{"formula": "monoclinic arsenic(III) selenide", "case": "substitutional Pt impurity at the As site, on the 4e site with 3 Se neighbours at a mean 2.42 Å", "xc": "HSE", "nearest-neighbour Pt–Se distance, charge state +1 [angstrom]": 2.44, "magnitude of the Pt displacement from its lattice site for defect charge +1 [angstrom]": 0.59, "nearest-neighbour Pt–Se distance, charge state 0 [angstrom]": 2.44, "magnitude of the Pt displacement from its lattice site for defect charge 0 [angstrom]": 0.54, "nearest-neighbour Pt–Se distance, charge state -1 [angstrom]": 2.43, "magnitude of the Pt displacement from its lattice site for defect charge -1 [angstrom]": 0.54}